Simulation summary

Ca$_{6}$Mg$_{2}$Cd intermetallic (P$\bar{6}$2m, #189) | r2SCAN+rVV10 | bulk modulus K: 24 GPa
lutetium gallium vanadium oxide LuGa$_{8}$V$_{7}$O$_{24}$ (P$\bar{3}$m1, #164) | r2SCAN+U | bulk modulus K: 213 GPa
Nd$_{2}$MgNi$_{2}$ intermetallic (P4/mbm, #127) | r2SCAN | bulk modulus K: 65 GPa
SrPd$_{2}$In intermetallic (P6$_{3}$/mmc, #194) | r2SCAN+rVV10 | bulk modulus K: 51 GPa
SrGaAlSe4 (P4/nbm) | r2SCAN | bulk modulus K: 33 GPa
barium strontium oxide BaSr$_{4}$O$_{5}$ (R$\bar{3}$m, #166) | r2SCAN+rVV10 | bulk modulus K: 92 GPa
marinite Li$_{2}$Fe(SO$_{4}$)$_{2}$ | r2SCAN+U | bulk modulus K: 49 GPa
Cs2CdTe2 (Ibam) | r2SCAN+rVV10 | bulk modulus K: 17 GPa
Heusler Cu$_{2}$TiIn | r2SCAN | bulk modulus K: 135 GPa
Na2GeO3 (Cmc21) | r2SCAN | bulk modulus K: 61 GPa
copper aluminum vanadium oxide Cu$_{8}$Al$_{15}$VO$_{32}$ (C2/m, #12) | r2SCAN+U | bulk modulus K: 203 GPa
TbMo2Al4 (I4/mmm) | r2SCAN | bulk modulus K: 141 GPa
RuSi$_{15}$C$_{16}$ (I$\bar{4}$3m, #217) | r2SCAN | bulk modulus K: 226 GPa
cobalt tin germanide Co$_{3}$Sn$_{5}$Ge (C2/m, #12) | r2SCAN | bulk modulus K: 86 GPa
Sr$_{2}$OI$_{2}$ (Ibam, #72) | r2SCAN | bulk modulus K: 27 GPa
BeCdSi2P4 (I-4) | r2SCAN+rVV10 | bulk modulus K: 92 GPa